Simulation summary

We ran r²SCAN on La2Rh2Sn3 in C2/m and found that its shear modulus is 31.5 GPa, its Young's modulus is 84.6 GPa, its Poisson ratio is 0.34, its density is 8.48 g/cm³, its hydrostatic bulk modulus is 89.1 GPa and its universal anisotropy index is 0.97.

We ran r²SCAN on Cu2CaBS4 in I-42m, no. 121 and found that its shear modulus is 34.9 GPa, its Young's modulus is 91.6 GPa, its Poisson ratio is 0.31, its density is 3.82 g/cm³, its hydrostatic bulk modulus is 74.3 GPa and its universal anisotropy index is 0.92.

We ran r²SCAN on ScZrNi2 in Amm2 and found that its shear modulus is 35.1 GPa, its Young's modulus is 96.1 GPa, its Poisson ratio is 0.37, its density is 6.42 g/cm³, its hydrostatic bulk modulus is 122 GPa and its universal anisotropy index is 0.67.

When CaMn2HfO6 in R3 is calculated with r2SCAN+U, the shear modulus is 67.5 GPa, the Young's modulus is 176 GPa, the Poisson ratio is 0.30, the density is 6.07 g/cm³, the hydrostatic bulk modulus is 140 GPa and the universal anisotropy index is 0.32.

When InAu6Cu in P4/mmm, no. 123 is calculated with r²SCAN, the shear modulus is 14.5 GPa, the Young's modulus is 42.0 GPa, the Poisson ratio is 0.45, the density is 16.3 g/cm³, the hydrostatic bulk modulus is 139 GPa and the universal anisotropy index is 0.71.

We ran r²SCAN on SnCa2S3 in P-3m1, no. 164 and found that its shear modulus is 37.5 GPa, its Young's modulus is 93.2 GPa, its Poisson ratio is 0.24, its density is 3.42 g/cm³, its hydrostatic bulk modulus is 60.3 GPa and its universal anisotropy index is 0.60.

When GaMnBi2O6 in P1, no. 1 is calculated with r2SCAN+U, the shear modulus is 50.4 GPa, the Young's modulus is 130 GPa, the Poisson ratio is 0.29, the density is 8.54 g/cm³, the hydrostatic bulk modulus is 94.1 GPa and the universal anisotropy index is 1.7.

We ran r²SCAN on TiCr2Se4 in C2/m, no. 12 and found that its shear modulus is 44.1 GPa, its Young's modulus is 110 GPa, its Poisson ratio is 0.25, its density is 5.46 g/cm³, its hydrostatic bulk modulus is 72.5 GPa and its universal anisotropy index is 0.16.

When Sn2In2CaBa in P-3m1, no. 164 is calculated with r²SCAN, the shear modulus is 23.9 GPa, the Young's modulus is 59.1 GPa, the Poisson ratio is 0.23, the density is 5.50 g/cm³, the hydrostatic bulk modulus is 35.1 GPa and the universal anisotropy index is 0.82.

When Al5PtPdBa in Imm2, no. 44 is calculated with r²SCAN, the shear modulus is 50.5 GPa, the Young's modulus is 124 GPa, the Poisson ratio is 0.22, the density is 5.98 g/cm³, the hydrostatic bulk modulus is 72.4 GPa and the universal anisotropy index is 0.25.

We ran r²SCAN on Ni4VZr2As4 in Pm, no. 6 and found that its shear modulus is 71.0 GPa, its Young's modulus is 182 GPa, its Poisson ratio is 0.28, its density is 7.56 g/cm³, its hydrostatic bulk modulus is 138 GPa and its universal anisotropy index is 0.12.

When HfZrNi2Pd2In2 in P-4m2 is calculated with r²SCAN, the shear modulus is 45.1 GPa, the Young's modulus is 123 GPa, the Poisson ratio is 0.37, the density is 10.4 g/cm³, the hydrostatic bulk modulus is 155 GPa and the universal anisotropy index is 1.1.